Simulation summary

unsupported 6-cation-layer ZrO$_{2}$ (101) slab cleaved from the tetragonal P42/nmc phase, indexed on a 3.6 × 3.6 × 5.2 Å cell, with 2 H2O taken up on each face, doped with 1 Al for Zr and 1 interstitial H per 45 Å² cell, dopants in the second cation layer; one-shot HSE06 on r2SCAN+rVV10 orbitals and geometries (remark: the same calculation in r2SCAN+rVV10 missed its lab check; the doped film is only metastable with the dopants in the middle); dopant site energy relative to the mid-film position (negative = more stable): -0.581 eV per Al
amorphous In-Zn oxide (In:Zn = 5:1), Zn atom (neighbours O at 1.91, 1.91, 2.04 and 2.09 Å; nearest metal Zn at 2.68 Å), defect-free, quenched sample 3; HSE06 ΔSCF on r2SCAN geometries (remark: not checked against measurements; a learned potential made the glass); core-electron binding energy shift ΔCEBE of Zn 2p from the Zn mean in the defect-free film: -0.14 eV
monoclinic gallium oxide, F substituting for O paired with Sn substituting for Ga, charge 0, on the O site with 3 Ga at 1.84 to 1.94 Å and the Ga site with 6 O at 1.94 to 2.07 Å, atom: O with 2 Ga at 1.82 to 1.83 Å and 1 Sn at 2.13 Å, 2.1 Å from the defect; r2SCAN ΔSCF (remark: such values missed their lab check); O 1s core-level shift relative to the same site in the perfect crystal: -0.44 eV; O 1s binding energy minus its site-averaged value in the defect-free lattice: -0.32 eV; initial-state component of the oxygen 1s XPS chemical shift, referenced to the same crystallographic site in the defect-free host: -0.22 eV; screening contribution to the O 1s binding-energy shift with respect to the corresponding site in the pristine crystal: -0.22 eV
the reaction CH3OH* → CH2OH* + H* on Mo(110) precovered with 1.8 CH2CHCHCH2 per nm², 1.12 nm² cell; optB88-vdW//rev-vdW-DF2 (remark: the same calculation in rev-vdW-DF2 missed its lab check on clean surfaces' barriers; the layer has a lower arrangement that the search missed; any barrier to entering the layer is left out); transition-state energy referenced to the vapor-phase reactant: 0.09 eV
fluorinated wurtzite ZnO (10-10) surface with an F coverage of 11.9 nm⁻², ligand transfer F* + Ga(NMe2)3 → NMe2* + GaF(NMe2)2, which hands NMe2 to a top Zn atom (originally bonded to 4 F and 1 O), 1.34 nm² cell; rev-vdW-DF2//r2SCAN+rVV10 (remark: r2SCAN+rVV10 missed its lab check on barriers; a higher saddle may lie on the way; a more strongly bound state lies off this path; the path was followed in a higher electronic state; the surface is metastable, as it has a lower form); overall barrier including desorption (largest rise from any state to a later one): 1.56 eV
SiHCl$_{3}$* dissociating to SiHCl$_{2}$* + Cl* on Co/Si-terminated CoSi(100) at 3.2 Me-amd/nm², 1.56 nm² cell, Me-amd: N,N'-dimethylacetamidinate; RPBE//rev-vdW-DF2 (remark: the layer rearranges into a lower form than its reference; the layer has a lower arrangement that the search missed; the barrier may be too low, as DFT didn't follow the whole path); reverse activation barrier from the separately adsorbed products: 0.07 eV
Zn2SnO4 (P4122) with Sb on 3.12% of the Zn sites (7.7×10²⁰ cm⁻³), periodic array of neutral dopants, site beside 4 O, at the undoped r2SCAN lattice, site symmetry 2, no spin-orbit coupling; TASK on r2SCAN geometries (remark: not checked against measurements); calculated mean energy of the Sb s level in the gap above the valence band edge: 1.06 eV; calculated bottom of the Sb s level in the gap, above the valence band edge: 0.88 eV; calculated upper edge of the Sb s impurity band in the gap, above the VBM: 1.11 eV; filling of the Sb s level in the gap: 100 %; share on Sb of the Sb s level in the gap: 28 %
B1 lead sulfide, Rh substituting for Pb; HSE (remark: this method missed its lab check on levels); E$_{ZPL}$ (hole capture, initial charge 0): 0.48 eV
h-boron nitride, C substituting for B paired with a N monovacancy, at the measured lattice, charge +1, Cs symmetry, atom: the defect's C, with 2 N as neighbours; GGA-PBEsol; highest local vibrational mode (LVM) frequency with only this atom allowed to move: 1178 cm-1
Al$_{7}$InN$_{8}$ (Cm), Ir substituting for In, an ordered alloy; r2SCAN with HSE06 band edges (remark: spin-orbit coupling matters here, and is left out; less sure for a partly filled d or f shell; the host's gap may be too narrow); double acceptor level (−1/−2) above E$_{v}$: 4.10 eV; double acceptor level (−1/−2) below E$_{c}$: 0.43 eV
a-In–Ga–Zn–O with cation ratio In:Ga:Zn = 4:1:1, O atom (bonded to 3 In and 1 Ga; 3.56 Å from the defect) at interstitial H (charge +1; as a hydroxyl; nearest metals In at 2.5 Å, In at 2.5 Å, In at 2.8 Å, In at 3.0 Å and In at 3.3 Å); r²SCAN (remark: not checked against measurements; a learned potential made the glass; without the cell's charged background, about 0.2 eV higher per unit of positive charge; with the core hole its sign may differ); O 1s binding energy shift in the initial-state approximation, relative to the O mean in the pristine film: -0.13 eV; initial-state O 1s core-level binding energy shift relative to the same atom in the defect-free structure: 0.21 eV
one Sr atom on suspended graphene with a V2 defect whose 4 dangling-bond atoms are exchanged alternately for N and O, where it lands, in a periodic sheet of 70 atoms; r2SCAN+rVV10; φ on the metal-atom side: 2.71 eV